tetragonal CaNiAgGe2 (I-4m2, tetragonal) by r2SCAN meta-GGA → occupation n_3d per Ni atom 8.9, DOS-weighted average of E − E_F over occupied Ni 3d states -1.60 eV, occupation n_4d per Ag atom 9.7, DOS-weighted average of E − E_F over occupied Ag 4d states -5.75 eV, occupation n_4s per Ge atom 1.5, DOS-weighted average of E − E_F over occupied Ge 4s states -8.97 eV
LaFe2Co2B (Cmm2) by r2SCAN meta-GGA → 5d-projected local density of states at the Fermi level per eV per lanthanum atom 0.27, 4f-projected local density of states at the Fermi level per eV per lanthanum atom 0.059, 3d-projected local density of states at the Fermi level per eV per iron atom 0.31, 3d-projected local density of states at the Fermi level per eV per cobalt atom 0.65, 2p-projected local density of states at the Fermi level per eV per boron atom 0.15
tetragonal HfCo4Zn8 (I4/mmm, tetragonal) by r2SCAN meta-GGA → V/N 13.4 Å^3/atom
rhombohedral BaY2Mg9 (R-3m, rhombohedral) by r2SCAN meta-GGA → V/N 27.5 Å^3/atom
rhombohedral Li2TlScCl6 (R-3, rhombohedral) by r2SCAN+rVV10 → V/N 26.0 Å^3/atom
orthorhombic RbCuHfTe2S (Cmcm, orthorhombic) by r2SCAN+rVV10 → ΔE_f -1.07 eV per atom
orthorhombic LaSn4 (Imma, orthorhombic) by r2SCAN meta-GGA → density of states at the Fermi energy including spin-orbit interaction 0.41 per eV per atom
trigonal Ba3YFe2O9 (P3m1, trigonal) by r2SCAN+U → first-neighbor distance r(Fe–O) 1.81 Å, first-neighbor distance r(Y–O) 2.14 Å, first-neighbor distance r(Ba–O) 2.76 Å